Simulation summary

Task: estimate the r²SCAN+U shifted to the HSE06 gap result for sodium cobalt chloride (NaCoCl₄) [P-1].
Answer: index of refraction at 589 nm for light polarized almost perpendicular to the ac-plane 2.04, n(589 nm) at 48° from the a axis 2.19 and principal refractive index at 589 nm (axis inclined 36° to c) 2.38

Task: estimate the r²SCAN+U shifted to the HSE06 gap result for sodium nickel ruthenium oxide (NaNi₂RuO₆) [R3].
Answer: n(E ⊥ c) at 589 nm 4.25 and n (E ∥ c, λ = 589 nm) 3.68